Crystal & Space group & System & Theory & Remark & Result \\
\hline
clean tungsten (110) surface & - & reaction [C4H10O3P]H* + Hf(NMe2)4 → [C4H10O3P]Hf(NMe2)3* + HNMe2 (Hf(NMe2)4 = tetrakis(dimethylamido)hafnium) at a full inhibitor layer of butylphosphonic acid (bound by BuPO3H2 → PC4H10O3* + ½ H2; 5.4 per nm²), less one molecule per cell,, surface cell area 1.48 nm² & optB88-vdW//r²SCAN+rVV10 & not checked against measurements; a chelated product may be lower; a product has no bond to the surface, and might desorb; other bonds change too; the reference layer relaxed to a lower form & reaction energy from the separated reactants to the separated products -1.62 eV \\
monoclinic ZrO$_{2}$ & - & Zr vacancy (VZr), charge -1, spin 1/2, about C1 symmetry, nucleus: Zr with 7 O at 2.03 to 2.29 Å, 3.13 Å from the atom with the most spin & PBEsol on HSE06 geometries & the state is in doubt; the isotropic part lacks core polarization & ⁹¹Zr dipolar hyperfine term T (A∥ = a$_{iso}$ + 2T) -0.68 MHz \\
freestanding 2H-phase WS$_{2}$ monolayer with one W atom replaced by Nb under 4% in-plane biaxial tension & - & - & hybrid DFT (HSE06) & depends on the cell's size; such values missed their lab check & (+1/0) charge transition level above the VBM -0.24 eV; (+1/0) charge transition level below the CBM 1.62 eV; defect level ε(+1/0) with respect to the vacuum level -6.12 eV \\
interstitial H in non-crystalline Ga$_{2}$O$_{3}$ & - & q = +1, O–H group with O–Ga = 1.84, 1.87 Å and H···O = 1.57 Å to the next O & DFT (r2SCAN) & a learned potential made the glass; this method's wavenumbers just missed their lab check & ν_O-H (harmonic) 2911 cm⁻¹; d_O-H 1.006 angstrom; Bader charge of H 0.65 e \\
amorphous SiO2 with 4.1 OH per nm² & - & reaction [C4H7O2]* + Hf(NMe2)4 → NMe2* + [C4H7O2]Hf(NMe2)3 (Hf(NMe2)4 = tetrakis(dimethylamido)hafnium) at a full inhibitor layer of butanoic acid (bound by nPrCOOH + OH* → C4H7O2* + H2O; 3.4 per nm²), less one molecule per cell,, 1.45 nm² cell, gas at 10 Pa & transition-state theory on r²SCAN+rVV10 & not checked against measurements; a higher saddle may lie on the way; an unconfirmed saddle; one patch of a glass that a learned potential made; the slab has a lower form; with estimated vibrations & log10 of the attempt frequency for reaction from the adsorbed state in s⁻¹ at 250 °C 13.1; log10 of the forward rate constant from the adsorbed state (s⁻¹) at 250 °C 1.0 \\
WC-type TaN & - & Ti–vacancy defect pair (TiTa–VTa), minimum-energy geometry along the jump path & DFT (r2SCAN) & not checked against measurements & lowest eigenvalue of the elastic dipole tensor (positive for lattice expansion) -28.9 eV; second-largest principal component of the elastic dipole tensor (positive if the defect expands the lattice) -5.3 eV; highest principal component of the elastic dipole tensor, P$_{max}$ (positive for expansion of the host) -4.0 eV \\
hexagonal PbRh & P6/mmm, hexagonal & - & DFT (PBEsol) & not checked against measurements; the lattice has imaginary phonons at 295 K in one or more functionals & ρ₀λ product along a (constant mean free path approximation) 49.2 ×10⁻¹⁶ Ω m²; c-axis ρ₀λ figure of merit in the constant-mean-free-path approximation 6.41 ×10⁻¹⁶ Ω m²; direction-averaged ρ₀λ product (constant mean free path approximation) 15.3 ×10⁻¹⁶ Ω m² \\
rock-salt TaC & - & J ⟂ [1$\bar{1}$0] within the (110) surface plane, single crystal, Fuchs-Sondheimer-type diffuse surfaces with p = 0 & r²SCAN + a Boltzmann size-effect model & not checked against measurements; its bulk resistivity comes from a calculation that missed its lab check; the phonons aren't converged & square-wire resistivity at 295 K and 5 nm linewidth 29.5 μΩ cm; square-wire resistivity at 295 K and 10 nm linewidth 25.4 μΩ cm; square-wire resistivity at 295 K and 20 nm linewidth 23.2 μΩ cm \\
NO adsorbed on the bare (0001) facet of Ti & - & non-dissociative adsorption, θ = 0.84 nm⁻² & RPBE & the same calculation in r2SCAN+rVV10 missed its lab check; the slab's magnetism is unchecked; at best metastable, as a reacted form is lower in r2SCAN+rVV10 & adsorbate binding energy E$_{b}$ (more negative = stronger binding) -4.92 eV \\
tetragonal Pd$_{2}$LaGe$_{2}$ & I4/mmm, tetragonal & crystal structure from r2SCAN & DFT (PBEsol) & - & Fermi velocity averaged over the Fermi surface 6.18 ×10⁵ m/s \\
short-circuited Ru(0001)/Pca2_1-Hf$_{0.5}$Zr$_{0.5}$O$_{2}$(111)/Ru(0001) heterostructure & - & 6 cation planes thick, ordered alloy, at -2% biaxial strain, hcp Ru strained to fit the film, abrupt single-domain model, polarization counted from cubic fluorite & TASK on r²SCAN+rVV10 geometries & the same calculation in HSE06 missed its lab check & electron injection barrier at the electrode from which the polarization points away 2.17 eV; φ$_{Bn}$ at the interface where P points from the film into the electrode 2.43 eV; p-type SBH (polarization away from the interface) 3.21 eV; hole barrier Φ$_{h}$ at the interface with positive bound polarization charge 2.96 eV \\
orthorhombic NiTaB & Cmcm, orthorhombic & after r2SCAN structural relaxation, unit cell with c < a < b & HSE06 + Boltzmann transport with a constant mean free path & the same calculation in r2SCAN missed its lab check; a component's sign depends on the scattering that is assumed; so anisotropic that a polycrystal's value can lie far from the mean & ordinary R$_{H}$ (B ∥ a, B → 0, 295 K) 0.707 ×10⁻¹⁰ m³/C; low-field ordinary Hall constant at 295 K for a field applied along the b direction (positive if hole-like) 4.74 ×10⁻¹⁰ m³/C; low-field ordinary R$_{H}$ (295 K, H ∥ c) 3.23 ×10⁻¹⁰ m³/C; ordinary Hall effect (OHE) coefficient averaged over orientations at 295 K (weak field, negative for electrons) 2.89 ×10⁻¹⁰ m³/C \\
a Si dangling bond (backed by three Si) near the interface of Al2O3 on Si(001) & - & 0.5 Å into the Si from interface 2, the lower (001) face of Si against Al2O3, total charge +1, reaction: Si-H + H on an anion → bare Si + H2 & r²SCAN + harmonic transition-state theory & one path at one site in one model; only H's modes are counted, with one too many at the saddle; no tunnelling; the same calculation in HSE06 missed its lab check & hydrogen/deuterium rate ratio of the forward reaction at 125 °C 2.6; hydrogen/deuterium rate ratio of the forward reaction at 400 °C 1.6; kinetic isotope effect on the reverse rate constant, k$_{H}$/k$_{D}$, at 125 °C 1.4; kinetic isotope effect on the reverse rate constant, k$_{H}$/k$_{D}$, at 400 °C 1.3 \\
aqueous conversion of [Hg(C6H5N3)(OH)(H2O)2]⁺ (distorted seesaw, singlet, ligand bound by 1 ring N, protonated at ring N) to [Hg(C6H5N3)(OH)]⁺ (linear, singlet, ligand bound by 1 ring N, protonated at ring N) & - & balanced by liquid water; ligand, in any protonation state: benzotriazole & PBE0-D3(BJ)/SMD//B3LYP-D4 with no outer waters & not checked against measurements & ΔG° at 25 °C -16.2 kJ/mol \\
unsupported MgO(110) film (NaCl structure, Fm-3m, 10 cation layers) & - & 2×2 cell, with 1 × (3 O replaced by 2 N) on each face per 50 Å² cell & r²SCAN+rVV10 & not checked against measurements & ⟨M–N⟩ bond length of 6-coordinated surface N atoms 2.12 angstrom; mean QTAIM charge of surface N with 6 nearest-neighbour cations -2.33 e; ⟨M–O⟩ bond length of 3-coordinated surface O atoms 2.04 angstrom; mean QTAIM charge of surface O with 3 nearest-neighbour cations -1.66 e; ⟨M–O⟩ bond length of 4-coordinated surface O atoms 1.99 angstrom; mean QTAIM charge of surface O with 4 nearest-neighbour cations -1.64 e \\
low-density a-InGaZnO$_{4}$ model with ρ = 4.75 g·cm⁻³ & - & Zn atom (bonded to 3 O and 1 H; to 3 O without the defect; 1.83 Å from the defect) at interstitial H (charge -1; as H on metal; nearest metals Ga at 1.7 Å, Zn at 1.8 Å, Ga at 3.1 Å, In at 3.4 Å and In at 3.5 Å) & DFT (r2SCAN) & not checked against measurements; a learned potential made the glass; usually not the lowest form at this charge; without the cell's charged background, about 0.2 eV higher per unit of positive charge; with the core hole its sign may differ & initial-state Zn 1s binding energy relative to the average for zinc in the defect-free film 0.54 eV; initial-state ΔBE(Zn 1s) vs. the same atom without the defect -0.45 eV \\